Simulation summary

| Formula | Symmetry | Case | Functional | Result |
|---|---|---|---|---|
| BaSrAs2 | P-62m | temperature: 300 | Boltzmann equation in PET-MAD, on a structure that the potential relaxed and DFT didn't | directionally averaged lattice contribution to the thermal conductivity at 300 K (MLFF + BTE) 2.43 W/m-K; highest principal lattice thermal conductivity at 300 K from the Peierls–Boltzmann equation with a machine-learned force field 2.63 W/m-K; lattice thermal conductivity along the least conductive direction at 300 K (BTE, machine-learned potential) 2.33 W/m-K; lattice thermal conductivity anisotropy ratio κ$_{max}$/κ$_{min}$ at 300 K (BTE, machine-learned potential) 1.13; average isotopically pure lattice thermal conductivity at 300 K (BTE, machine-learning potential) 2.44 W/m-K; average phonon linewidth-to-frequency ratio at 300 K from the Boltzmann transport equation with a machine-learned interatomic potential 1.9 % |
| tetragonal Cu$_4$Mg$_5$Na$_2$ | I4/mmm | element: Na | a learned potential, harmonic, on a structure that the potential relaxed and DFT didn't | lowest Γ-point optical phonon frequency from a machine-learned potential (negative if imaginary) 44 cm⁻¹; ML-potential frequency of the top Gamma-point phonon excluding the LO shift 277 cm⁻¹; lowest cell-doubling zone-boundary phonon frequency (MLIP, imaginary modes shown as negative) 12 cm⁻¹; largest imaginary phonon frequency from a machine-learning potential (given as negative, 0 if none) 0 cm⁻¹; highest phonon frequency from a machine-learned interatomic potential 283 cm⁻¹; mean phonon frequency ⟨ω⟩ (MLIP) 156 cm⁻¹ |
| monoclinic AlCaO$_5$Ta | C2/c | - | r2SCAN | static ε$_r$ 27.5 |
| monoclinic Br$_3$H$_2$NZn$_2$ | Pc | - | r2SCAN+rVV10 | theoretical density 4.13 g/cm³; energy relative to competing phases -25 meV atom⁻¹; atomization energy per atom 2.95 eV/atom |